We ran HSE06 on r2SCAN+rVV10 geometries on an isolated slab with 3 metal-atom layers built from bulk antipolar Pbca HfO2 in the (100) orientation (Miller indices referred to a 10.0 × 5.2 × 5.0 Å cell, clean surface) (remark: not checked against measurements) and found that its energy of the crystal that it was cut from relative to the bulk monoclinic (P21/c) phase is 57.8 meV per cation.
When a free-standing (101) slab of tetragonal (P42/nmc) ZrO2 with 2 cation layers (indexing cell: 3.6 × 3.6 × 5.2 Å, surface substitution: O → 2 F, count on each face: 4 per 45 Å² cell) is calculated with PBEsol on r2SCAN+rVV10 geometries (remark: not checked against measurements), the energy of the crystal that it was cut from relative to the bulk monoclinic (P21/c) phase is 78.7 meV per cation.
When a free-standing (001) film of 5 cation layers cut from polar orthorhombic (Pca21) Hf0.5Zr0.5O2 (polar axis c, Hf and Zr in alternate planes, bare, faces named by its polarization as cut) is calculated with one-shot HSE06 on r2SCAN+rVV10 orbitals and geometries (remark: not checked against measurements), the energy of the crystal that it was cut from relative to the bulk monoclinic (P21/c) phase is 66.7 meV per cation.